Simulation summary

orthorhombic GaPt₂CaSr in Imm2; PBEsol (remark: without LO-TO splitting); highest optical phonon frequency at Γ 216 cm^-1